Simulation summary

When a neutral vacant Mo site (Va_Mo) in tetragonal Mo1 Ta1 W2 (P4mm) (supercell of 32 atoms) is calculated with DFT (PBEsol), the density of electronic states g(E) within roughly 0.4 eV on either side of the Fermi level is 0.562 states/eV per atom.
When the rhombohedral Cd1 In1 Sb1 Se1 (11-20) surface (R3m) (13.4 Å slab) is calculated with hybrid DFT (HSE06), the calculated direct band gap is 1.339 eV.